{"compound": "Pb₂CGe", "space_group": "P4̄m2, tetragonal", "method": "DFT-r2SCAN", "N(E) within ~0.2 eV of E_F [states/eV per atom]": 0.309}